1. AlN(0001) with 3/4 ML NH2 and 1/4 ML NH3 on the top-layer Al atoms, reaction N-H* + HfI4 → N-HfI3* + HI, in-plane cell area 1.00 nm²: rev-vdW-DF2//r²SCAN+rVV10 (remark: not checked against measurements; the adsorbed by-product has given its proton to another atom; the polar slab has an unscreened field) reaction energy with the products still adsorbed, referenced to the separated reactants -1.21 eV, energy cost of desorbing the volatile by-product 0.40 eV
2. Si substituting for Al at the Σ3 (112)[1-10] symmetric tilt grain boundary in L12 Al3Sc, solute concentration per unit boundary area: 1.22 nm⁻²: r²SCAN + Landauer transport (remark: this method missed its lab check on pure metals' clean boundaries; may not be converged) excess specific resistance relative to the clean boundary -0.030 fΩ m², resistance–area product (RA) 1.75 fΩ m², average electron reflection coefficient 49.5 %, G/A (Landauer) 0.2837 ×10¹⁵ S/m²
3. halfway point of the 1/2[1-11](110) slip path in a random bcc Mo0.5Nb0.5 alloy, neglecting segregation: DFT-r2SCAN (remark: not checked against measurements) gamma-surface energy (GSFE) 1279 mJ/m²
4. gas-phase reaction Rh(EtCp)(cod) → Rh(cod) + EtCp, cod: 1,5-cyclooctadiene: a collision-limit estimate on ωB97M(2)//PBE0-D3(BJ) with Lindemann falloff (remark: not checked against measurements; far from the other functionals) log10 of the upper-bound first-order rate constant (s⁻¹) at 300 °C under 100 Pa of N2 -18.3
5. a-HfO2 (6.7 OH/nm²), methylsilane adsorbed, in-plane cell area 1.19 nm²: r²SCAN+rVV10 (remark: one patch of a glass that a learned potential made) μ_cell(after adsorption) − μ_cell(before adsorption), positive for the positive end outward 0.05 e Å, zero-point energy correction to the adsorption energy 0.04 eV, ΔS_ads^harm at 250 °C, 1 bar -140 J/(mol K)
6. low-k organosilicate glass (SiCOH) with a 1:1 CH3:Si ratio (Si22C22O33H66 supercell), reaction Si-CH3 + HCl → Si-Cl + CH4 of one molecule with one Si-CH3 bond, at one 1.85 Å Si–C linkage selected for a low-energy final state, target Si bonded to 2 O and 2 C, leaving C to 3 H and 1 Si, with Si–C–X angles of 110°, 111° and 112°: r²SCAN+rVV10 (remark: this method missed its lab check on reaction energies; the glass is a bond-switching model) reaction energy (relative to the gas-phase molecule and pristine glass, by-product in the gas phase, negative if exothermic) -1.25 eV
7. hexagonal Ru (ruthenium metal) (P6_3/mmc), under [10-11] uniaxial tensile stress: DFT-r2SCAN effective elastic modulus of the slowest sound wave at tensile strain ε = 8.8% 39.9 GPa
8. bare Si(100) p(2×2) surface with tilted dimers, Mo atom (bonded to 6 C) of intact adsorbed Mo(CO)6, adsorbed at an areal density of 0.85/nm²: r²SCAN on r²SCAN+rVV10 geometries (remark: at best metastable, as a reacted form is lower) Bader charge on Mo in the ground state 1.44 e, QTAIM charge of Mo in the presence of the core hole, including the hole's charge 1.12 e, number of electrons gained by the adsorbate on core-hole formation from Bader analysis, which overestimates the charge transfer 0.28
9. AlCl2 + SiCl3 dissociation channel of the isolated Al(SiCl3)Cl2 molecule: ωB97M-V//ωB97X-D3(BJ) (remark: not checked against measurements) BDE at 0 K 3.06 eV
10. the gas-phase reaction As(OiPr)3 → AsH(OiPr)2 + Me2CO: transition-state theory on ωB97M(2)//PBE0-D3(BJ) (remark: not checked against measurements) log10 of the high-pressure-limit rate constant in s⁻¹ at 200 °C -10.3, log10 of the high-pressure-limit rate constant in s⁻¹ at 300 °C -6.2, log10 of the high-pressure-limit rate constant in s⁻¹ at 400 °C -3.3
11. amorphous InGaZnO4, Zn atom (neighbours O at 2.07, 2.08, 2.10 and 2.15 Å; H at 1.65 Å; nearest metal Zn at 2.74 Å; 1.65 Å from the defect) at an O vacancy holding one H (charge 0; as H on metal; the missing O was bonded to 1 In and 3 Zn; nearest metals In at 1.6 Å, Zn at 2.2 Å, Zn at 2.3 Å, Zn at 3.0 Å and In at 3.2 Å): HSE06 on r²SCAN geometries (remark: not checked against measurements; a learned potential made the glass; it may ionize in a larger cell; the isotropic part lacks core polarization; this form is never the stable one in HSE06) isotropic HFCC of ⁶⁷Zn 216 MHz, principal ⁶⁷Zn hyperfine coupling constant of smallest magnitude 209 MHz, ⁶⁷Zn hyperfine principal value (intermediate in magnitude) 211 MHz, largest-magnitude principal value of the ⁶⁷Zn hyperfine tensor 228 MHz
12. an isolated pair of neutral C and Br atoms, lowest electronic state found, relative to the separate atoms: scalar-relativistic LDA (remark: not checked against measurements) interaction energy at a separation of 0.9 Å 60.77 eV, interaction energy at a separation of 1 Å 34.88 eV, interaction energy at a separation of 1.1 Å 18.59 eV, interaction energy at a separation of 1.2 Å 8.562 eV, interaction energy at a separation of 1.3 Å 2.508 eV, interaction energy at a separation of 1.4 Å -1.058 eV
13. bare Mo(110), reaction FC6H4NH2 → C6H5FN* + H* (by N-H scission), 1.12 nm² cell, gas at 10 Pa: transition-state theory on optB88-vdW//r²SCAN+rVV10 (remark: r2SCAN+rVV10 missed its lab check on sticking probabilities) Arrhenius activation energy of the reaction from the adsorbed state at 250 °C 0.75 eV, log10 of the forward rate constant from the adsorbed state (s⁻¹) at 250 °C 6.2, log k_b (base 10, backward reaction, s⁻¹) at 250 °C 0.6, log10 of the reaction probability per surface collision at 250 °C 0.0
14. a-Al2O3 (7.2 OH/nm²), MoCl5 adsorbed on a full inhibitor layer of CF3COOH (bound by CF3COOH + OH* → C2O2F3* + H2O; 3.6 per nm²), in-plane cell area 1.11 nm²: transition-state theory on optB88-vdW//r²SCAN+rVV10 (remark: not checked against measurements; one patch of a glass that a learned potential made; the slab has a lower form; with estimated vibrations) log10(k_des/s⁻¹) for molecular desorption at 250 °C 11.1, log10(k_des/s⁻¹) for molecular desorption at 400 °C 13.0
15. CHC(ads) on RuAl(110), mixed Al–Ru termination, slab cell with a surface area of 1.01 nm²: r²SCAN+rVV10//rev-vdW-DF2 (remark: not checked against measurements; the slab's lower magnetic state isn't used) mean reaction energy per adsorbate for forming the adlayer from CH4(g) and H2(g), at 6.9 nm⁻² 2.78 eV, mean reaction energy per adsorbate for forming the adlayer from CH4(g) and H2(g), at 7.9 nm⁻² 2.93 eV
16. aqueous cleavage of the Si-B bond of SiH2(OH)-BH3⁻ (a cluster model of boron-doped silicon) by F⁻, reactants plus 3 explicit H2O, etchant conc. 1 M, direct non-adduct route: ωB97M-V/SMD//B3LYP-D4 (remark: this method missed its lab check; continuum solvation is poor at so high a charge) ΔE_elec of the reactant complex vs. separated reactants -37.8 kJ/mol, electronic energy of the first transition state relative to the separated reactants (H transfer) 94.3 kJ/mol, electronic energy of the intermediate relative to the separated reactants (with the bond whole) 8.4 kJ/mol, electronic energy of the second transition state relative to the separated reactants (Si-F forms and Si-B breaks) 20.1 kJ/mol, electronic energy ΔE of the product complex referenced to the free reactants -119.1 kJ/mol
17. isolated neutral Cl–Se diatomic system, lowest electronic state located, positive if the negative end points away from Se: scalar-relativistic r²SCAN dipole moment at R = 1.1 Å -1.37 D, dipole moment at R = 1.2 Å -1.43 D, dipole moment at R = 1.3 Å -1.41 D, dipole moment at R = 1.4 Å -1.32 D, dipole moment at R = 1.5 Å -1.18 D, dipole moment at R = 1.6 Å -0.97 D
18. single Ta adatom on TiN(111) with 1 ML of O occupying the sites of the next N layer: transition-state theory on RPBE (remark: the same calculation in r2SCAN+rVV10 missed its lab check on barriers; an idealized termination; the prefactor is assumed, and may be tenfold off) Γ_hop per path in the easiest direction at 25 °C 3.3e-05 s⁻¹, Γ_hop per path in the easiest direction at 100 °C 0.12 s⁻¹, Γ_hop per path in the easiest direction at 250 °C 1600 s⁻¹, Γ_hop per path in the easiest direction at 400 °C 310000 s⁻¹
19. substitutional Cl on the O site in amorphous In-Ga-O (In:Ga = 1:2), site: O, original coordination: 2 Ga (1.84, 1.88 Å) + 1 In (2.17 Å), Fermi level: CBM, reference states: ½Cl2 and ½O2: HISS (remark: a learned potential made the glass; not checked against measurements; one site in one model; includes a lasting rearrangement of the glass) formation energy of the defect in the -1 charge state 3.03 eV
20. tetragonal HfSiO4 (hafnium orthosilicate) (I4_1/amd), H_i center, ground-state configuration along the migration path: DFT-HSE06 (remark: not checked against measurements) V_rel (q = -1, E_F = VBM) 2.8 Å^3, relaxation volume for q = -1, E_F at the CBM -1.1 Å^3
21. OSiO(ads) → SiO(ads) + O(ads) on CoAl(110) with mixed Al/Co termination: r²SCAN+rVV10//rev-vdW-DF2 (remark: the same calculation in rev-vdW-DF2 missed its lab check; the slab's lower magnetic state isn't used) reaction barrier measured from the adsorbed reactant 0.30 eV
22. methyl-terminated amorphous SiO2 with residual OH (2.8 Si-CH3 and 1.4 OH per nm²), a model of SiOCH, reaction [C5H9N2]* + RuO4 → [C5H9N2]O2RuO2* at a full inhibitor layer of 1,3-dimethylimidazol-2-ylidene (bound by IMe + H* → C5H9N2*; 0.7 per nm²), surface cell area 1.45 nm², p = 10 Pa: transition-state theory on rev-vdW-DF2//r²SCAN+rVV10 (remark: not checked against measurements; a product has no bond to the surface, and might desorb; an unconfirmed saddle; one patch of a glass that a learned potential made; the product can fall back, so it assumes a further step that takes 1 s; the slab may have a lower form; with estimated vibrations) common logarithm of the net per-site reaction rate in s⁻¹ at 150 °C, competition from other reactions ignored -5.0, common logarithm of the net per-site reaction rate in s⁻¹ at 250 °C, competition from other reactions ignored -6.5, common logarithm of the net per-site reaction rate in s⁻¹ at 350 °C, competition from other reactions ignored -7.5
23. In(OH)2(H2O)-NH2 + H2O2 reaction in water (In–N bond oxidation, cluster model of InN), 3 more waters included explicitly, 1 mol dm⁻³ etchant, oxidation proceeds stepwise: ωB97M-V/C-PCM//B3LYP-D4 (remark: this method missed its lab check; probably too high, as this functional overestimates saddles with a long O-O bond; includes the metal's uptake of water; the metal may hold too few waters) Gibbs energy of the second transition state relative to the separated reactants (In-O forms, N-O forms, In-N breaks and O-O breaks, 25 °C) 121.8 kJ/mol
24. the gas-phase dissociative electron attachment e⁻ + SiMe2(NiPr2) → SiMe2 + NiPr2⁻: PBE0-D3(BJ)//ωB97X-D3(BJ) (remark: not checked against measurements) minimum energy thermochemically required for the reaction at 0 K 2.22 eV